Formula; Space group; Case; Theory; Remark; Result
GaN (wurtzite), Zn content 16.7% and Sn content 16.7% of cation sites; -; fully relaxed Ga32Zn8Sn8N48 supercell, one special quasi-random structure; HSE06; this method missed its lab check; calculated band gap (counting any defect levels) 1.62 eV
organosilicate glass (SiCOH) with CH3/Si = 1 (Si22C22O33H66 model); -; one N2 molecule, one amorphous cell, at the diffusion path's bottleneck, nearest atom 1.54 Å from its center in the gas-free matrix, minimum penetrant–matrix distance N–H 2.46 Å; r2SCAN+rVV10; "the glass is a bond-switching model; the gas only turns or shifts at the saddle; the top is approximate, as no saddle converged"; "length of the hop over the barrier 0.1 Å; largest net move of an atom of the glass in the hop over the barrier 0.3 Å; barrier of that single hop from its shallower side (at coarser settings) 0.63 eV; barrier of that single hop from its deeper side (at coarser settings) 0.63 eV"
pseudomorphic Zr on bare TiC(100); -; 1 monolayer; r2SCAN+rVV10; -; "work function 4.14 eV; shortest distance from the first layer to substrate C 2.21 Å; Bader charge per atom of the first layer 0.37 e; magnitude of the top layer's Hirshfeld spin moment per atom 0.98 μB; top layer's d-band centre relative to the Fermi level 1.63 eV"
2H-molybdenum(IV) telluride; P63/mmc; Hf_Mo defect, at the chemical-potential limit giving the lowest formation energy, Δμ(Hf) = -2.87 eV, Δμ(Mo) = -0.85 eV (elemental references); r2SCAN+rVV10 with HSE06 band edges; not checked against measurements; "formation energy with Fermi level at valence band top (charge 0) 1.22 eV; formation energy with Fermi level at valence band top (charge -1) 1.63 eV; formation energy with Fermi level at valence band top (charge -2) 2.33 eV; formation energy with Fermi level in mid gap 1.04 eV"